Calculated properties

| formula | case | functional | remark | net Si growth per cycle (100 °C) [atoms/nm²] | net Ti growth per cycle (100 °C) [atoms/nm²] | net Si growth per cycle (200 °C) [atoms/nm²] | net Ti growth per cycle (200 °C) [atoms/nm²] | net Si growth per cycle (300 °C) [atoms/nm²] | net Ti growth per cycle (300 °C) [atoms/nm²] |
|---|---|---|---|---|---|---|---|---|---|
| thermal ALD of TiSi2 on Si/Ti-terminated C54-TiSi2(131) (axes a < b < c) from Ti(N(CH3)2)4, then Si2Cl6, then H2 | doses: 10 Pa for 2 s then 100 Pa for 10 s then 100 Pa for 10 s, with 5 s purges | a mean-field microkinetic model on rev-vdW-DF2 (worse than guessing on published processes) | this model missed its lab check; the model has no sink for the precursor's carbon, so any that stays limits growth; saturation is unsure, as dense layers rebuild the surface; no growth of TiSi2, with solid TiN favoured; that may be false, as this functional puts deposition too far uphill | 0.00 | 0.00 | 0.0057 | 0.00 | 0.00 | 0.010 |